Ga3InSe2S2 in P3m1
functional: revTPSS
hole effective mass (harmonic mean over directions): 0.314 m0